{"compound": "K2NaAg3C6N6", "space_group": "P-31m", "system": "neutral N vacancy, 36-atom cell", "method": "PBEsol+SOC", "remark": "doubtful: differences from other cells or methods may come from unequal k-meshes, smearings or other settings", "maximum local spin moment [μB]": 1.112}
{"compound": "AuCoF6", "system": "nanosheet", "method": "DFT-r2SCAN", "maximum local spin moment [μB]": 2.996}
{"compound": "rhombohedral Sc6IrO12", "space_group": "R-3", "method": "r²SCAN+rVV10", "maximum local spin moment [μB]": 1.367}
{"compound": "AmO2", "space_group": "Fm-3m", "method": "DFT (LDA)", "maximum local spin moment [μB]": 4.957}
{"compound": "rhombohedral Be2BO3F", "space_group": "R-3c", "system": "Sn on the B site (SnB), 1 of 6 replaced", "method": "DFT-PBEsol", "remark": "doubtful: two programs disagree under PBEsol", "maximum local spin moment [μB]": 0.133}
{"compound": "NdBr3", "space_group": "Cmcm", "method": "rVV10", "maximum local spin moment [μB]": 3.047}
{"compound": "tetragonal Pd3Ni", "space_group": "P4/mmm", "method": "DFT-HSE06", "remark": "doubtful: the run may have ended in a false, metastable or unconverged electronic or spin state", "maximum local spin moment [μB]": 1.359}
{"compound": "InGa3N4", "space_group": "R3m", "system": "neutral Ga vacancy (site 1 of 3), 32-atom cell", "method": "DFT-r2SCAN", "maximum local spin moment [μB]": 0.579}
{"compound": "monoclinic CoC6N6H8O2", "space_group": "C2/m", "method": "DFT-r2SCAN", "maximum local spin moment [μB]": 2.662}
{"compound": "Co3Si", "system": "film with its surfaces parallel to the (100) planes, roughly 8 Å in thickness, outermost Co sites occupied by Fe", "method": "DFT-HSE06", "remark": "doubtful: the cells may differ in a second way, such as a distortion that only some of them made, so their differences needn't come from the stated change", "maximum local spin moment [μB]": 3.096}
{"compound": "trigonal BaCoO2 (10-10) surface", "space_group": "P3_121", "system": "slab thickness = 6.6 Å", "method": "GAM", "maximum local spin moment [μB]": 2.438}
{"compound": "tetragonal Cs2Sr2PAs", "space_group": "P4mm", "system": "Si on the As site (SiAs), 12.5% Si doping", "method": "DFT-r2SCAN", "remark": "doubtful: differences from other cells or methods may come from unequal k-meshes, smearings or other settings", "maximum local spin moment [μB]": 0.476}